formula, symmetry, system, method, remark, result
LaSi2, I41/amd, at the lattice parameters of YSi2, PBEsol+SOC, -, density of states within about 0.2 eV of the Fermi level 0.425 states/eV per atom
TiPtAu, I4mm, -, WC, -, density of states within about 0.2 eV of the Fermi level 0.474 states/eV per atom; mean Fermi velocity 3.996 10⁵ m/s
V3Nb5, P4/mmm, at the lattice parameters of V3Mo5, GGA-PBEsol, -, density of states within about 0.2 eV of the Fermi level 1.432 states/eV per atom
TaMoN2, Pmma, -, optB86b-vdW, -, density of states within about 0.2 eV of the Fermi level 0.453 states/eV per atom
HgAt, F-43m, at the lattice parameters of AgAt, GGA-PBEsol, -, density of states within about 0.2 eV of the Fermi level 0.574 states/eV per atom; mean Fermi velocity 5.109 10⁵ m/s
Al2Ir, C2/m, -, r²SCAN, -, "density of states within about 0.2 eV of the Fermi level 0.345 states/eV per atom; Drude plasma energy (mean over directions) 4.882 eV; resistivity times mean free path, ρλ (mean over directions) 13.94 10⁻¹⁶ Ω m²"
Ti3ZnN, P63/mmc, -, LDA, -, density of states within about 0.2 eV of the Fermi level 0.384 states/eV per atom
ZrTiSi, Ima2, -, GGA-PBEsol, -, "density of states within about 0.2 eV of the Fermi level 0.561 states/eV per atom; shear modulus (Hill average) 93.64 GPa; Young's modulus (Hill average) 229.1 GPa; Drude plasma energy (mean over directions) 3.079 eV; resistivity times mean free path, ρλ (mean over directions) 19.16 10⁻¹⁶ Ω m²; Poisson's ratio (Hill average) 0.224"
RhP, Pnma, on the lattice of CoP, GGA-PBEsol, -, density of states within about 0.2 eV of the Fermi level 0.286 states/eV per atom
Sc4InAl, P-6m2, -, r²SCAN, -, density of states within about 0.2 eV of the Fermi level 1.259 states/eV per atom
Hf2SiN, Immm, -, HSE, -, density of states within about 0.2 eV of the Fermi level 0.344 states/eV per atom; mean Fermi velocity 5.688 10⁵ m/s
LaPtSb, P63mc, -, WC, -, density of states within about 0.2 eV of the Fermi level 0.337 states/eV per atom
Nb6TaAl, Cmmm, -, r²SCAN, -, density of states within about 0.2 eV of the Fermi level 1.042 states/eV per atom
Ir7Al, Fm-3m, -, r²SCAN+rVV10, -, density of states within about 0.2 eV of the Fermi level 0.724 states/eV per atom
Ca2LaO3, P-3m1, -, GGA-PBEsol, -, density of states within about 0.2 eV of the Fermi level 0.218 states/eV per atom; shear modulus (Hill average) 73.99 GPa; Young's modulus (Hill average) 184.0 GPa; elastic constant C11 208.0 GPa; elastic constant C12 62.44 GPa; elastic constant C13 79.70 GPa
LuZrPSe, R3m, -, GGA-PBEsol, -, density of states within about 0.2 eV of the Fermi level 0.291 states/eV per atom; mean Fermi velocity 3.450 10⁵ m/s; shear modulus (Hill average) 59.70 GPa; Young's modulus (Hill average) 151.2 GPa; elastic constant C11 168.2 GPa; elastic constant C12 63.76 GPa
CoSn2, I4/mcm, -, vdW-DF3-opt1, -, density of states within about 0.2 eV of the Fermi level 0.515 states/eV per atom
YbNi4Zn, F-43m, -, r²SCAN, doubtful, density of states within about 0.2 eV of the Fermi level 0.869 states/eV per atom; spin polarisation near the Fermi level -49.25 %
ScCu5, P6/mmm, -, HSE, -, density of states within about 0.2 eV of the Fermi level 0.443 states/eV per atom
Ti5Cu, Cmmm, -, HSE, -, density of states within about 0.2 eV of the Fermi level 0.790 states/eV per atom; shear modulus (Hill average) 51.32 GPa; Young's modulus (Hill average) 134.9 GPa; Poisson's ratio (Hill average) 0.314; longitudinal speed of sound in a polycrystal 6.065 km/s; transverse speed of sound in a polycrystal 3.157 km/s
MgY3N, Pm-3m, -1.5% (001) biaxial strain, rMGGAC, "doubtful: the average over energy may be far from the value at the Fermi level itself, and can even change the other way", density of states within about 0.2 eV of the Fermi level 0.781 states/eV per atom
A15 Nb3Ir, -, -, GGA-PBEsol, -, density of states within about 0.2 eV of the Fermi level 0.689 states/eV per atom
CaYIr4, F-43m, -, WC, -, density of states within about 0.2 eV of the Fermi level 0.896 states/eV per atom
CaNb2Ru3, P4/mmm, -, r²SCAN, -, "density of states within about 0.2 eV of the Fermi level 0.412 states/eV per atom; Drude plasma energy (mean over directions) 2.355 eV; Drude plasma energy (in the basal plane) 2.269 eV; Drude plasma energy (along c) 2.519 eV; resistivity times mean free path, ρλ (mean over directions) 34.38 10⁻¹⁶ Ω m²; resistivity times mean free path, ρλ (in the basal plane) 36.56 10⁻¹⁶ Ω m²"